First-principles data

According to r2SCAN+rVV10, monoclinic (P21/c) Hf0.5Zr0.5O2 with Ti on 6.25% of the cation sites (clamped to the polar phase's (001) plane at -3% biaxial strain, in its own lowest orientation, one quasi-random Hf15Zr15Ti2O64 cell) has a monoclinic angle of 97.6 degrees, a volume per cation site of 32.98 Å³ and a mean in-plane stress (positive if tensile) of -14.1 GPa.
According to r2SCAN+rVV10, monoclinic (P21/c) ZrO2 with La on 3.12% of the cation sites and Nb on 3.12% of the cation sites (stress-free, one quasi-random Zr30LaNbO64 cell) has a monoclinic angle of 98.9 degrees and a volume per cation site of 35.22 Å³.
At the r2SCAN+rVV10 level, the monoclinic polymorph of Hf0.5Zr0.5O2 (space group P21/c) (film constrained in plane to the (011) net of the polar phase, biaxially strained by +3%, own lowest-energy orientation, alloy modeled by one Hf16Zr16O64 SQS) shows a monoclinic angle of 95.1 degrees, a volume per cation site of 33.46 Å³ and a mean in-plane stress (positive if tensile) of -0.2 GPa.
According to r2SCAN+rVV10, Hf0.5Zr0.5O2:Y,Ta (6.25 and 6.25 cat%, respectively) in the monoclinic P21/c phase (film constrained in plane to the (001) net of the polar phase, biaxially strained by -2%, own lowest-energy orientation, alloy modeled by one Hf14Zr14Y2Ta2O64 SQS) has a monoclinic angle of 97.9 degrees, a volume per cation site of 33.80 Å³ and a mean in-plane stress (positive if tensile) of -9.8 GPa.
According to r2SCAN+rVV10, monoclinic (P21/c) HfO2 (clamped to the polar phase's (011) plane at +3% biaxial strain, in its own lowest orientation) has a monoclinic angle of 95.1 degrees, a volume per cation site of 33.07 Å³ and a mean in-plane stress (positive if tensile) of -0.5 GPa.
According to r2SCAN+rVV10, Hf0.5Zr0.5O2:Lu,Ta (12.5 and 12.5 cat%, respectively) in the monoclinic P21/c phase (unstressed, disorder represented by a single Hf12Zr12Lu4Ta4O64 quasirandom cell) has a monoclinic angle of 99.1 degrees and a volume per cation site of 34.60 Å³.
According to r2SCAN+rVV10, Ce-substituted HfO2 (monoclinic, P21/c) with a Ce cation fraction of 12.5% (unstressed, disorder represented by a single Hf28Ce4O64 quasirandom cell) has a monoclinic angle of 99.0 degrees and a volume per cation site of 35.36 Å³.
At the r2SCAN+rVV10 level, O-deficient, Mn-doped monoclinic Hf0.5Zr0.5O2 (P21/c), 6.25% of cation sites holding Mn and 3.12% of O sites empty for charge neutrality (unstressed, disorder represented by a single Hf15Zr15Mn2O62 quasirandom cell) shows a monoclinic angle of 99.4 degrees, a volume per cation site of 34.66 Å³ and a net spin moment of the cell (from a start with parallel spins) of 10 μB.